At the LDA level, K₄H₃I (Pm3̄m) (remark: doubtful: the cell and its end members may not have kept one structure) shows an energy of mixing from KI and KH in the Fm-3m structure of 152.4 meV/atom.